Calculated properties

r2SCAN+D3(BJ) gives VTiZrS$_6$ (P3m1) a lowest optical phonon at the zone centre (negative if imaginary) of -127.6 cm⁻¹. DFT-PBEsol predicts that Mg$_7$S$_2$Se$_2$Te$_3$ (C2/m) has a lowest optical phonon at the zone centre (negative if imaginary) of 55.37 cm⁻¹. DFT-PBEsol gives Al$_2$GaInN$_4$ (I$\bar{4}$2m) (-2.4% (001) biaxial strain) a lowest optical phonon at the zone centre (negative if imaginary) of 175.1 cm⁻¹. PET-OMat-S (machine-learned potential) predicts that CuRu$_2$W (Fm$\bar{3}$m) has a lowest optical phonon at the zone centre (negative if imaginary) of 124.2 cm⁻¹. DFT-r2SCAN predicts that Al$_3$B$_2$P$_5$ (Imm2) has a lowest optical phonon at the zone centre (negative if imaginary) of 121.9 cm⁻¹, a mean lattice thermal conductivity at 300 K of 44.88 W/(m K) and a mean lattice thermal conductivity at 300 K with a single isotope of each element of 45.29 W/(m K). PET-OMat-S (machine-learned potential) predicts that CuPdV$_3$ (I4mm) has a lowest optical phonon at the zone centre (negative if imaginary) of 125.5 cm⁻¹. DFT-HSE06 gives Pt$_2$MnSc (I4/mmm) (in the unit cell of TiMnPt$_2$) a lowest optical phonon at the zone centre (negative if imaginary) of 119.8 cm⁻¹. DFT-PBEsol predicts that AlGa$_3$N$_3$As (P3m1) has a lowest optical phonon at the zone centre (negative if imaginary) of 49.26 cm⁻¹. DFT-HSE06 predicts that Zn$_3$MgSe$_3$Te (P3m1) (+1% (11$\bar{2}$0) biaxial strain) has a lowest optical phonon at the zone centre (negative if imaginary) of 40.53 cm⁻¹. DFT-PBEsol predicts that SnPdLuLi (F$\bar{4}$3m) (in the unit cell of LiLuNiSn) has a lowest optical phonon at the zone centre (negative if imaginary) of 160.8 cm⁻¹. DFT-HSE06 gives MoPdNi2Ge2 (P4mm) a lowest optical phonon at the zone centre (negative if imaginary) of 100.2 cm⁻¹. DFT (LDA) predicts that Bi$_4$Sn$_2$ZnHg (I$\bar{4}$) has a lowest optical phonon at the zone centre (negative if imaginary) of 16.37 cm⁻¹. DFT (LDA) gives full-Heusler Ru$_2$VSi (remark: not the ground state) a lowest optical phonon at the zone centre (negative if imaginary) of 226.9 cm⁻¹. DFT-PBEsol gives Pt$_3$Si$_2$ (R$\bar{3}$m) a lowest optical phonon at the zone centre (negative if imaginary) of -107.4 cm⁻¹. HSEsol predicts that NiReB$_2$ (Amm2) has a lowest optical phonon at the zone centre (negative if imaginary) of 129.4 cm⁻¹. SOGGA11 gives AlIr$_2$HfCa (I$\bar{4}$m2) a lowest optical phonon at the zone centre (negative if imaginary) of 102.1 cm⁻¹.